Calculated properties

Q: What does r2SCAN meta-GGA give for HfPtGe (Pnma, No. 62)?
A: The shear modulus of elasticity is 87 GPa and the Young's modulus is 227 GPa.

Q: What does r²SCAN+rVV10 give for Cd4ZnS5 (Cmc21, No. 36)?
A: The shear modulus of elasticity is 19 GPa and the Young's modulus is 51 GPa.

Q: What does Boltzmann equation in PET-OMat, on a structure that the potential relaxed and DFT didn't give for MnBO3 (C2/c, No. 15) (temperature: 300)?
A: The mean relative phonon linewidth at room temperature (BTE, machine-learning potential) is 1.12 %, the off-diagonal share of the lattice thermal conductivity at room temperature in an MLIP-based BTE calculation is 2.80 %, the fraction of the scattering of heat-carrying phonons arising from four-phonon (4ph) processes at room temperature in a Boltzmann transport calculation with a machine learning interatomic potential (MLIP) is 5.7 % and the phonon MFP at 50% of cumulative κL at room temperature from the Boltzmann transport equation with an MLIP is 18.7 nm.

Task: estimate the HSE06 hybrid DFT result for CaHfN2 (R-3m, No. 166).
Answer: computed Eg^dir 2.34 eV

Task: estimate the r2SCAN meta-GGA result for the (010) surface of TiW3 (Immm).
Answer: work function φ 4.79 eV

Q: What does r²SCAN+rVV10 give for Pb2B2O5 (P1, No. 1)?
A: The static relative permittivity is 14.1.

Task: estimate the r²SCAN's bands fitted to HSE06's (with spin-orbit coupling) result for chalcopyrite LiInTe2 (I-42d).
Answer: band gap used in the calculation (HSE06 with spin-orbit coupling) 2.04 eV

Task: estimate the G₀W₀@r²SCAN result for Na2MgSiO4 (Pc, No. 7).
Answer: G₀W₀ valence-band complexity factor 1.1, minimum directional hole effective mass (G₀W₀) 3.04 m_e, maximum directional hole effective mass (G₀W₀) 10.05 m_e, assured Nv*K* for holes from single-shot GW 1.1 and assured valence-band density of states effective mass in the G0W0 approximation 4.40 m_e

Q: What does r²SCAN with independent particles and HSE06's gap give for AuInSe2 (I-42m, No. 121) (gap: HSE06, wavelength: 248, thickness: 500)?
A: The polarization anisotropy of the absorption onset is 0.20 eV, the α(248 nm) is 98.72 per μm, the maximum theoretical power conversion efficiency (PCE) of a solar absorber layer 500 nm thick is 6.3 % and the independent-particle electronic dielectric constant is 7.09.

Task: estimate the r2SCAN meta-GGA result for YHfPt6 (P4/mmm, No. 123).
Answer: formation energy -1.12 eV per atom

Q: What does r²SCAN+rVV10 give for PbZrO4 (I41/a, No. 88)?
A: The volumetric mass density is 8.31 g/cm^3, the formation energy ΔEcp relative to the most competing phases is 38 meV per atom and the cohesive energy per atom is 5.76 eV per atom.

Task: estimate the HSE06 hybrid DFT result for Hf2ZrN4 (Pnma, No. 62).
Answer: computed Eg^dir 2.00 eV

Task: estimate the r²SCAN+U result for Cs4FeO3 (P-1, No. 2).
Answer: volumetric mass density 4.93 g/cm^3 and formation energy ΔEcp relative to the most competing phases -10 meV per atom

Q: What does r2SCAN meta-GGA give for Co2Al3 (I4/mmm)?
A: The volume per atom is 12.2 Å^3/atom.

Task: estimate the r2SCAN meta-GGA result for MnCuAl2 (P4/mmm, No. 123).
Answer: energy width of the hyperbolic regime 0.00 eV, CIELAB chroma 2, L* 80.8, colour coordinate a* 0.00, CIELAB yellow-blue coordinate b* -2 and smallest principal value of ħω_p 4.44 eV

Task: estimate the r2SCAN meta-GGA result for kesterite-type Cu2ZnSiTe4 (temperature: 300).
Answer: largest principal value of the lattice thermal conductivity tensor at room temperature calculated with the r²SCAN functional 7.89 W/m·K, isotopically pure average lattice thermal conductivity at room temperature (r2SCAN, BTE) 8.04 W/m·K, τ_4ph⁻¹/τ_tot⁻¹ for heat-carrying modes (r2SCAN-BTE, T = 300 K) 13.8 %, cutoff MFP giving half of the total lattice thermal conductivity at room temperature by the BTE with the r2SCAN meta-GGA 131.0 nm, κph,a (300 K, r2SCAN BTE) 7.89 W/m·K and r2SCAN lattice thermal conductivity κL in the b direction at room temperature from the phonon Boltzmann equation 7.89 W/m·K